First-principles data

Calculations on the (100) face of Ca₂BiF (space group P4/nmm, #129) (thickness t = 11.6 Å) with HSEsol+SOC yield a theoretical minimum vertical band gap of 0.879 eV.